Calculated properties

layer of (001)-oriented m-HfO2 with an amorphous SiO2 underlayer, O atom (bonded to 2 Si at 1.63 to 1.64 Å with an angle of 142°; 5.1 Å into the amorphous SiO2 from the interface) in a stack / r2SCAN ΔSCF on HSE06 geometries (remark: atoms' shifts narrowly missed their lab check; one small model of the interface; includes this model's interface dipole) / core-level O 1s binding-energy shift (relative to the mean line inside the monoclinic HfO2): 2.05 eV
monoclinic indium gallium zinc oxide [P2/m, monoclinic], Ga_Zn–Va_Zn pair, Ga and Zn ordered in rows, charge -1, atom: O with 3 Ga at 1.85 to 2.03 Å, 2.0 Å from the defect / r2SCAN ΔSCF (remark: such values missed their lab check) / core-level O 1s binding-energy shift (relative to the same site in the perfect crystal): -0.40 eV / core-level O 1s binding-energy shift (relative to the mean over O's sites in the perfect crystal): -0.14 eV / initial-state part of the O 1s shift (relative to the same site in the perfect crystal): -0.52 eV / final-state (screening) part of the O 1s shift (relative to the same site in the perfect crystal): 0.12 eV
m-hafnium(IV) oxide, W_Hf–Va_Hf pair, charge -2, atom: O with 1 W at 1.77 Å and 1 Hf at 2.13 Å, 1.8 Å from the defect / HSE06 ΔSCF on r2SCAN geometries (remark: such values missed their lab check) / core-level O 1s binding-energy shift (relative to the same site in the perfect crystal): 0.45 eV / core-level O 1s binding-energy shift (relative to the mean over O's sites in the perfect crystal): 0.19 eV
a-InGaZnO (In:Ga:Zn = 3:1:2), O atom (of those within 4 Å) whose 1s level changes most at interstitial H (charge -1) / r2SCAN ΔSCF (remark: not checked against measurements; a learned potential made the glass; without the cell's charged background, about 0.2 eV higher per unit of positive charge; some sites aren't minima in HSE06; some sites include a lasting rearrangement of the glass; most sites probably have a lower form) / core-level O 1s binding-energy shift (relative to its element's mean in the defect-free film, mean over 22 sites): -0.26 eV / core-level O 1s binding-energy shift (relative to its element's mean in the defect-free film, lowest of 22 sites): -0.82 eV / core-level O 1s binding-energy shift (relative to its element's mean in the defect-free film, highest of 22 sites): 0.17 eV / core-level O 1s binding-energy shift (relative to its element's mean in the defect-free film, mean over the 7 sites where it's bonded to 2 In and 1 Ga): -0.16 eV / core-level O 1s binding-energy shift (relative to its element's mean in the defect-free film, mean over the 4 sites where it's bonded to 2 In and 1 Zn): -0.54 eV
pristine NiAl (110) facet, O atom (bonded to C, and to Al of the surface) of intact adsorbed COS, coverage = 1.08/nm2 / PBEsol ΔSCF on r2SCAN+rVV10 geometries (remark: not checked against measurements; at best metastable, as a reacted form is lower) / core-level O 1s binding-energy shift (relative to O bonded to C in gaseous COS, after adding the adsorbate-free surface's work function): -4.67 eV
clean (110) surface of molybdenum, O atom (bonded to N, and to Mo of the surface) of intact adsorbed N2O, coverage = 0.89/nm2 / RPBE ΔSCF on r2SCAN+rVV10 geometries (remark: not checked against measurements; at best metastable, as a reacted form is lower) / core-level O 1s binding-energy shift (relative to O bonded to N in gaseous N2O, after adding the adsorbate-free surface's work function): -6.50 eV
a-InGaZnO (In:Ga:Zn = 5:1:6), O atom (neighbours Zn at 1.95 Å (which has 4 O), Zn at 1.99 Å (4 O), Zn at 2.11 Å (5 O), In at 2.16 Å (6 O); 3.24 Å from the defect) at an O vacancy holding one H (charge +1; as H on metal; the missing O was bonded to 2 In and 2 Zn; nearest metals Zn at 2.2 Å, In at 2.2 Å, Zn at 2.6 Å, Zn at 2.6 Å and In at 2.7 Å) / r2SCAN ΔSCF (remark: not checked against measurements; a learned potential made the glass; without the cell's charged background, about 0.2 eV higher per unit of positive charge) / core-level O 1s binding-energy shift (relative to its element's mean in the defect-free film): 0.11 eV
film of HfO2 on SiO2-covered Si(110), O atom (bonded to 2 Si at 1.62 to 1.64 Å with an angle of 140°; 3.3 Å from the defect's centre; 0.6 Å into the amorphous SiO2 from the Si/SiO2 interface at the channel's lower face) at a Si dangling bond (backed by three Si, a centre of the Pb family) (charge +1; 1.2 Å into the Si from the Si/SiO2 interface at the channel's lower face) in a stack / r2SCAN ΔSCF on HSE06 geometries (remark: atoms' shifts narrowly missed their lab check; one small model of the interface; a final state kept from drawing electrons into an empty level) / core-level O 1s binding-energy shift (relative to the same atom without the defect): 0.37 eV
a-ZrO2 on a-Al2O3, O atom (bonded to 1 Al at 1.86 Å and 2 Zr at 2.05 to 2.13 Å; 2.9 Å from the defect's centre; 1.6 Å into the amorphous ZrO2 from the interface) at an O vacancy (charge +1; spin moment 1 μB; 3.1 Å into the amorphous ZrO2 from the interface) in a stack / r2SCAN ΔSCF on HSE06 geometries (remark: atoms' shifts narrowly missed their lab check; one small model of the interface; the mean of any spin-split line; includes a wider rearrangement of the stack) / core-level O 1s binding-energy shift (relative to the same atom without the defect): 0.52 eV
SiO2 on (001)-oriented Si, O atom (bonded to 2 Si at 1.64 to 1.66 Å with an angle of 134°; 2.7 Å from the defect's centre; 3.1 Å into the amorphous SiO2 from the interface) at an O vacancy (charge 0; 5.3 Å into the amorphous SiO2 from the interface) in a stack / PBEsol ΔSCF on HSE06 geometries (remark: atoms' shifts narrowly missed their lab check; one small model of the interface) / core-level O 1s binding-energy shift (relative to the same atom without the defect): -0.30 eV / initial-state part of the O 1s shift (relative to the same atom without the defect): -0.12 eV / final-state (screening) part of the O 1s shift (relative to the same atom without the defect): -0.18 eV
hydroxylated (-111) surface of monoclinic ZrO2 with 4.5 bridging OH groups per nm², O atom (in CH3O3S; bonded to S, and to Zr of the surface; one of 3 alike) of the adsorbed product of the step OH* + MeSO3H → O3SMe* + H2O, coverage = 0.75/nm2 / HSE06 ΔSCF on r2SCAN+rVV10 geometries (remark: not checked against measurements; the product may have lower forms) / core-level O 1s binding-energy shift (relative to O bonded to S in gaseous MeSO3H): -1.27 eV
bare Ir(111), O atom (bonded to C and Si; one of 2 alike) of intact adsorbed Si(OEt)4, coverage 0.98 per nm² / RPBE ΔSCF on r2SCAN+rVV10 geometries (remark: not checked against measurements) / core-level O 1s binding-energy shift (relative to O bonded to C and Si in gaseous Si(OEt)4, after adding the adsorbate-free surface's work function): 0.07 eV
amorphous In-Ga-Zn oxide (In:Ga:Zn = 4:2:3), O atom (neighbours Ga at 1.84 Å (which has 3 O), Zn at 1.90 Å (4 O), In at 2.08 Å (5 O); 2.02 Å from the defect) at an O vacancy holding one H (charge +1; as H on metal; the missing O was bonded to 2 In and 2 Ga; nearest metals Ga at 1.8 Å, Ga at 2.1 Å, In at 2.5 Å, In at 2.5 Å and Zn at 3.2 Å) / LAK ΔSCF on r2SCAN geometries (remark: not checked against measurements; a learned potential made the glass; without the cell's charged background, about 0.2 eV higher per unit of positive charge) / core-level O 1s binding-energy shift (relative to its element's mean in the defect-free film): 0.34 eV
pristine TiN (100) facet, O atom (in OH; bonded to H, and to Ti of the surface; donating an H bond to O; one of 2 alike) of reacted H2O2 (split into 2 × OH (on Ti)), coverage = 0.86/nm2 / PBEsol ΔSCF on r2SCAN+rVV10 geometries (remark: not checked against measurements; other products may be lower) / core-level O 1s binding-energy shift (relative to O bonded to H and O in gaseous H2O2, after adding the adsorbate-free surface's work function): -7.49 eV
cubic magnesium monoxide [Fm-3m, cubic], Va_O–Va_O pair, charge 0, atom: O with 6 Mg at 2.10 to 2.11 Å, 3.0 Å from the defect / HSE06 ΔSCF on r2SCAN geometries (remark: such values missed their lab check) / core-level O 1s binding-energy shift (relative to the perfect crystal): -0.11 eV
a-InGaZnO (In:Ga:Zn = 3:1:1), O atom (neighbours Ga at 1.88 Å (which has 4 O), In at 2.10 Å (4 O), In at 2.12 Å (5 O); 2.56 Å from the defect) at an O vacancy (charge +2; the missing O was bonded to 3 In; nearest metals In at 2.6 Å, In at 2.6 Å, In at 2.7 Å, In at 3.1 Å and In at 3.5 Å) / HSE06 ΔSCF on r2SCAN geometries (remark: not checked against measurements; a learned potential made the glass; without the cell's charged background, about 0.2 eV higher per unit of positive charge) / core-level O 1s binding-energy shift (relative to its element's mean in the defect-free film): 0.83 eV
a-InGaZnO (In:Ga:Zn = 10:1:1), O atom (of a hydroxyl; neighbours Zn at 2.08 Å (which has 4 O), In at 2.18 Å (5 O), In at 2.35 Å (6 O); H at 0.985 Å; 0.99 Å from the defect) at interstitial H (charge +1; as a hydroxyl; nearest metals In at 2.5 Å, In at 2.7 Å, Zn at 2.7 Å, In at 2.9 Å and In at 3.1 Å) / r2SCAN ΔSCF (remark: a learned potential made the glass; without the cell's charged background, about 0.2 eV higher per unit of positive charge) / core-level O 1s binding-energy shift (relative to its element's mean in the defect-free film): 1.90 eV
Ru(0001)/a-Al2O3/Ru(0001), O atom (bonded to 3 Al at 1.78 to 1.91 Å; 5.0 Å into the amorphous Al2O3 from the electrode's outer plane) in a stack / r2SCAN ΔSCF (remark: atoms' shifts narrowly missed their lab check; one small model of the interface; the stack has a lower, rebuilt form; the shift's zero is unsure by a few tenths of an eV) / core-level O 1s binding-energy shift (relative to the mean line 3 to 5.5 Å from the metal in the amorphous Al2O3): -0.34 eV
amorphous Al2O3 on amorphous Si3N4, O atom (bonded to 2 Al at 1.68 to 1.71 Å with an angle of 126°; 2.4 Å into the amorphous Al2O3 from the interface) in a stack / PBEsol ΔSCF on HSE06 geometries (remark: atoms' shifts narrowly missed their lab check; one small model of the interface) / core-level O 1s binding-energy shift (relative to the mean line inside the amorphous Al2O3): -1.54 eV / initial-state part of the O 1s shift (relative to the mean line inside the amorphous Al2O3): -1.37 eV / final-state (screening) part of the O 1s shift (relative to the mean line inside the amorphous Al2O3): -0.17 eV
distorted form of the adsorbate-free c-TaN(100) surface, O atom (bonded to H and C, and to Ta of the surface) of intact adsorbed MeOH, coverage = 0.65/nm2 / r2SCAN ΔSCF on r2SCAN+rVV10 geometries (remark: not checked against measurements; the thin slab distorts; the surface is metastable, as it has a lower form; the slab is probably too thin, so it may be 0.4 eV off) / core-level O 1s binding-energy shift (relative to O bonded to H and C in gaseous MeOH, after adding the adsorbate-free surface's work function): -1.20 eV / initial-state part of the O 1s shift (relative to O bonded to H and C in gaseous MeOH, after adding the adsorbate-free surface's work function): 2.00 eV / final-state (screening) part of the O 1s shift (relative to O bonded to H and C in gaseous MeOH, after adding the adsorbate-free surface's work function): -3.20 eV
a-Al2O3 on a-InGaZnO4, O atom (bonded to 3 Al at 1.78 to 1.89 Å; 2.9 Å from the defect's centre; 5.3 Å into the amorphous Al2O3 from the interface) at an O vacancy with added Cl (charge +1; 5.2 Å into the amorphous Al2O3 from the interface) in a stack / PBEsol ΔSCF on HSE06 geometries (remark: atoms' shifts narrowly missed their lab check; one small model of the interface; the band offset between the layers probably has the wrong sign) / core-level O 1s binding-energy shift (relative to the mean line inside the amorphous InGaZnO4 without the defect): 1.25 eV / initial-state part of the O 1s shift (relative to the mean line inside the amorphous InGaZnO4 without the defect): -0.06 eV / final-state (screening) part of the O 1s shift (relative to the mean line inside the amorphous InGaZnO4 without the defect): 1.31 eV
Al2O3 on cation-terminated In0.5Ga0.5As(001), O atom (bonded to 3 Al at 1.78 to 1.91 Å; 2.8 Å from the defect's centre; 4.1 Å into the amorphous Al2O3 from the interface) at an O vacancy (charge +2; 5.8 Å into the amorphous Al2O3 from the interface) in a stack / r2SCAN ΔSCF on HSE06 geometries (remark: atoms' shifts narrowly missed their lab check; one small model of the interface; the alloy is an ordered stand-in; atoms move off their sites) / core-level O 1s binding-energy shift (relative to the mean line inside the amorphous Al2O3 without the defect): -0.08 eV
a-InGaZnO (In:Ga:Zn = 4:1:1), O atom (neighbours In at 2.03 Å (which has 5 O), In at 2.09 Å (5 O), In at 2.19 Å (6 O); 2.68 Å from the defect) at an O vacancy (charge +2; the missing O was bonded to 3 In and 1 Ga; nearest metals Ga at 2.1 Å, In at 2.5 Å, In at 2.5 Å, In at 2.6 Å and Zn at 2.8 Å) / LAK ΔSCF on r2SCAN geometries (remark: not checked against measurements; a learned potential made the glass; without the cell's charged background, about 0.2 eV higher per unit of positive charge) / core-level O 1s binding-energy shift (relative to its element's mean in the defect-free film): -0.13 eV
bare Ge(100), with buckled dimers (p(2×2)), O atom (in ClMoO2; bonded to Mo, and to Ge of the surface) of the adsorbed product of the step MoO2Cl2 → MoO2Cl* + Cl*, coverage 0.78 per nm² / r2SCAN ΔSCF on r2SCAN+rVV10 geometries (remark: not checked against measurements; the product may have lower forms; less sure, as electrons probably drifted into a level that the hole pulls down) / core-level O 1s binding-energy shift (relative to O bonded to Mo in gaseous MoO2Cl2): -3.26 eV / final-state (screening) part of the O 1s shift (relative to O bonded to Mo in gaseous MoO2Cl2): -2.48 eV
rutile germanium(IV) oxide, Va_Ge–H_i pair, charge -3, atom: O with 1 H at 0.99 Å and 2 Ge at 1.88 to 1.89 Å, 1.0 Å from the defect / PBEsol ΔSCF on r2SCAN geometries (remark: such values missed their lab check) / core-level O 1s binding-energy shift (relative to the perfect crystal): -0.15 eV
a-InGaZnO (In:Ga:Zn = 2:1:1), O atom (neighbours In at 2.09 Å (which has 5 O), In at 2.12 Å (4 O), In at 2.18 Å (6 O), In at 2.53 Å (6 O); 2.87 Å from the defect) at interstitial H (charge -1; as H on metal; nearest metals In at 1.7 Å, Zn at 2.3 Å, Ga at 3.0 Å, In at 3.4 Å and In at 3.4 Å) / HSE06 ΔSCF on r2SCAN geometries (remark: not checked against measurements; a learned potential made the glass; usually not the lowest form at this charge; without the cell's charged background, about 0.2 eV higher per unit of positive charge) / core-level O 1s binding-energy shift (relative to its element's mean in the defect-free film): -0.82 eV
a-HfO2 on a-Al2O3, O atom (bonded to 1 Al at 1.84 Å and 3 Hf at 2.07 to 2.46 Å; 0.5 Å into the amorphous HfO2 from the interface) in a stack / r2SCAN ΔSCF on HSE06 geometries (remark: atoms' shifts narrowly missed their lab check; one small model of the interface) / core-level O 1s binding-energy shift (relative to the mean line inside the amorphous HfO2): 0.58 eV
SiO2(101) (α-cristobalite, single SiOH: 4.9 nm⁻²), O atom (in Cl3H3HfO4Ta; bonded to H and Ta) of the adsorbed product of the step Ta-O-H* + HfCl4 → Ta-O-HfCl3* + HCl (earlier: TaCl5 binds at O-H and loses Cl as HCl, then H2O replaces the grafted group's Cl with OH, releasing HCl (four times)), coverage = 0.61/nm2 / HSE06 ΔSCF on r2SCAN+rVV10 geometries (remark: not checked against measurements; the product may have lower forms) / core-level O 1s binding-energy shift (relative to O bonded to 2 H in gaseous H2O): -1.35 eV
β-gallium sesquioxide, As_O, charge -1, on the O site with 3 Ga at 1.84 to 1.94 Å, atom: O with 4 Ga at 1.83 to 2.18 Å, 3.0 Å from the defect / r2SCAN ΔSCF (remark: such values missed their lab check) / core-level O 1s binding-energy shift (relative to the same site in the perfect crystal): -0.80 eV / core-level O 1s binding-energy shift (relative to the mean over O's sites in the perfect crystal): -0.69 eV / initial-state part of the O 1s shift (relative to the same site in the perfect crystal): -0.66 eV / final-state (screening) part of the O 1s shift (relative to the same site in the perfect crystal): -0.14 eV
amorphous In-Ga mixed oxide with a molar In-to-Ga ratio of 1:1, O atom (of those within 4 Å) whose 1s level changes most at an O vacancy (charge 0) / r2SCAN ΔSCF (remark: not checked against measurements; a learned potential made the glass; some sites may ionize in a larger cell; some sites aren't minima in HSE06; some sites include a lasting rearrangement of the glass) / core-level O 1s binding-energy shift (relative to its element's mean in the defect-free film, mean over 16 sites): -0.15 eV / core-level O 1s binding-energy shift (relative to its element's mean in the defect-free film, lowest of 16 sites): -0.88 eV / core-level O 1s binding-energy shift (relative to its element's mean in the defect-free film, highest of 16 sites): 1.20 eV / scatter (1σ) of the core-level O 1s binding-energy shift (over 16 sites): 0.49 eV
amorphous In-Ga-Zn oxide (In:Ga:Zn = 1:1:4), O atom (neighbours Ga at 1.87 Å (which has 4 O), Zn at 1.98 Å (3 O), Zn at 2.01 Å (5 O), Zn at 2.15 Å (4 O); 2.55 Å from the defect) at an O vacancy holding one H (charge +1; as H on metal; the missing O was bonded to 1 In and 3 Zn; nearest metals Zn at 1.9 Å, Zn at 1.9 Å, Zn at 1.9 Å, In at 2.4 Å and Zn at 3.4 Å) / HSE06 ΔSCF on r2SCAN geometries (remark: not checked against measurements; a learned potential made the glass; without the cell's charged background, about 0.2 eV higher per unit of positive charge) / core-level O 1s binding-energy shift (relative to its element's mean in the defect-free film): 0.14 eV
a-HfO2 on a-In3GaZn2O8, O atom (bonded to 1 H at 0.97 Å and 2 Hf at 2.18 to 2.25 Å; bonded to the added H; 1.2 Å into the amorphous HfO2 from the interface) at an O vacancy with added H (charge +3; 0.3 Å into the amorphous HfO2 from the interface) in a stack / r2SCAN ΔSCF on HSE06 geometries (remark: atoms' shifts narrowly missed their lab check; one small model of the interface; includes a wider rearrangement of the stack; atoms move off their sites; the passivant doesn't stay bonded at the defect) / core-level O 1s binding-energy shift (relative to the same atom without the defect): 2.56 eV